| compound | symmetry | system | method | median mean free path of heat-carrying phonons [nm] | median group velocity of heat-carrying phonons [km/s] | median τ of heat-carrying phonons [ps] |
|---|---|---|---|---|---|---|
| Sr<sub>2</sub>AgAuO<sub>4</sub> | C2/m | at 600 K | r2SCAN meta-GGA | 10 | 2.0 | 5.8 |
| KAuO | I4/mmm | at 300 K | r2SCAN meta-GGA | 35 | 1.3 | 21 |
| MnIrS<sub>3</sub> | R-3 | at 300 K | r2SCAN meta-GGA | 81 | 2.5 | 28 |
| Sr<sub>3</sub>CaS<sub>4</sub> | Cmmm | at 300 K | r2SCAN+rVV10 | 59 | 2.7 | 20 |
| Hg<sub>2</sub>Mn<sub>3</sub>O<sub>8</sub> | C2/m | at 600 K | r2SCAN+U | 8.4 | 2.5 | 4.3 |
| indium monoselenide | C2/m | at 600 K | r2SCAN+rVV10 | 16 | 1.7 | 9.2 |
| KGdTe4 | P4/nbm | at 300 K | r2SCAN+rVV10 | 19 | 1.7 | 10 |
| Cd2FeGeO4 | P1 | at 300 K | r2SCAN+U | 10 | 2.2 | 4.0 |
| NdYb3S6 | P21/m | at 300 K | r2SCAN+rVV10 | 35 | 1.9 | 18 |
| Mg2ZnSeS2 | Cmc21 | at 300 K | r2SCAN meta-GGA | 130 | 2.5 | 50 |
| AlSiTe | R-3m | at 300 K | r2SCAN+rVV10 | 100 | 2.5 | 53 |
| SrBe<sub>2</sub>N<sub>2</sub> | I4/mcm | at 300 K | r2SCAN meta-GGA | 15 | 5.2 | 3.4 |
| CsRbWS<sub>4</sub> | P2<sub>1</sub>/m | at 300 K | r2SCAN+rVV10 | 8.8 | 1.4 | 5.7 |
| PbFCl-type HoSF | - | at 300 K | r2SCAN meta-GGA | 23 | 2.7 | 7.2 |
| 1T-SnSeS | - | at 300 K | r2SCAN+rVV10 | 55 | 2.7 | 18 |
| RbNdP4O12 | C2/c | at 600 K | r2SCAN meta-GGA | 3.0 | 2.1 | 1.6 |
| NaGeNbO<sub>5</sub> | P2<sub>1</sub>/c | at 600 K | r2SCAN meta-GGA | 4.7 | 2.7 | 1.6 |
| α-lithium orthoborate | - | at 300 K | r2SCAN meta-GGA | 31 | 4.1 | 6.5 |
| La<sub>3</sub>(BO<sub>3</sub>)S<sub>3</sub> | P-1 | at 600 K | r2SCAN meta-GGA | 18 | 2.6 | 5.7 |
| Cd<sub>2</sub>Sn<sub>2</sub>SbP<sub>3</sub> | C2 | at 600 K | r2SCAN+rVV10 | 110 | 2.2 | 43 |
| MgZn<sub>3</sub>O<sub>4</sub> | Cm | at 600 K | r2SCAN meta-GGA | 45 | 2.8 | 15 |
| LiMgVO<sub>4</sub> | Cmcm | at 300 K | r2SCAN meta-GGA | 22 | 3.9 | 5.1 |
| cesium vanadium trichloride | P6<sub>3</sub>/mmc | at 300 K | r2SCAN+U+rVV10 | 7.3 | 2.0 | 3.1 |
| Zn<sub>3</sub>CrN<sub>4</sub> | Pmn2<sub>1</sub> | at 600 K | r2SCAN meta-GGA | 120 | 3.2 | 28 |